Calculations on the gas-phase addition VOCl3 + SiH2Cl2 → V(SiH2ClO)Cl4 with ωB97X-D3(BJ) yield a net atomic charge of V in the product from Hirshfeld population analysis of 0.43 e and a net atomic charge of Si in the product from Hirshfeld population analysis of 0.42 e.